DFT results

[harmonic transition-state theory on RPBE//rev-vdW-DF2] reaction Rh(C2H4)2(acac)* → Rh(C2H4)(acac)* + C2H4* on Rh(211) precovered with 4.5 Si per nm², 1.78 nm² cell, acac: acetylacetonate (remark: may be too fast, as any rise to the separated fragments isn't counted): log₁₀ of the forward rate constant k_f (s⁻¹) at 200 °C = 4.1, log₁₀ of the forward rate constant k_f (s⁻¹) at 300 °C = 5.6, log₁₀ of the forward rate constant k_f (s⁻¹) at 400 °C = 6.8, log10 of the reactive sticking coefficient at 300 °C = -16.3
[harmonic transition-state theory on optB88-vdW//rev-vdW-DF2] (CH3)3CNH2(a) → CH3C(CH2)(CH3)NH2(a) + H(a) on Ru(0001) precovered with 1.3 1,5-COD/nm², 1.59 nm² cell, cod: 1,5-cyclooctadiene (remark: the same calculation in rev-vdW-DF2 missed its lab check on clean surfaces' barriers; may be too fast, as any rise to the separated fragments isn't counted): log₁₀ of the forward rate constant k_f (s⁻¹) at 200 °C = 4.4, log₁₀ of the forward rate constant k_f (s⁻¹) at 300 °C = 5.8, log₁₀ of the forward rate constant k_f (s⁻¹) at 400 °C = 6.9
[harmonic transition-state theory on optB88-vdW//rev-vdW-DF2] dissociation of adsorbed MoO2Br2 into adsorbed MoO2Br and Br on Al-precovered Mo(321) (5.4 Al atoms per nm²), cell cross-section 1.11 nm^2 (remark: the same calculation in rev-vdW-DF2 missed its lab check on clean surfaces' barriers; it may split as it lands; may be too fast, as any rise to the separated fragments isn't counted): log₁₀ of the forward rate constant k_f (s⁻¹) at 200 °C = 8.4, log₁₀ of the forward rate constant k_f (s⁻¹) at 300 °C = 9.2, log₁₀ of the forward rate constant k_f (s⁻¹) at 400 °C = 9.7
[harmonic transition-state theory on rev-vdW-DF2] Pt(111): cyclo[CCHCHCHCHCH]* → cyclo[CCCHCHCHCH]* + H* (remark: this method missed its lab check on barriers): log₁₀ of the forward rate constant k_f (s⁻¹) at 200 °C = 6.6, log₁₀ of the forward rate constant k_f (s⁻¹) at 300 °C = 8.1, log₁₀ of the forward rate constant k_f (s⁻¹) at 400 °C = 9.1, log10 of the reverse rate coefficient in s⁻¹ per surface site at 300 °C, for unit coverages of the reacting species = 5.9